First-principles data

adsorbate-free Mo (110) facet, surface Mo atom (bonded to 10 Mo, and to N and Ta of the adsorbate; 0.2 Å above the adsorbate-free surface's top heavy atom; one of 3 alike) beside intact adsorbed Ta(NMe2)5, adsorbed at an areal density of 0.89/nm² by r2SCAN ΔSCF on r2SCAN+rVV10 geometries (remark: its lab check passed, but had no case like this; partly dissociated, with a bond stretched by over 18%; at best metastable, as a reacted form is lower) → BE(Mo 3d5/2) relative to the Fermi edge with single-line experimental calibration 227.79 eV, Mo 3d5/2 relative binding energy (substrate line set to zero) -0.10 eV, initial-state contribution to the substrate-referenced molybdenum 3d5/2 binding-energy shift -0.02 eV, final-state (screening) contribution to the Mo 3d5/2 binding energy shift from the substrate line -0.08 eV